[r2SCAN+U] monoclinic Cs8Cr3TeO16 (Pm): mass density = 4.33 g/cm³, signed distance to the hull of all other phases (positive above) = 3 meV per atom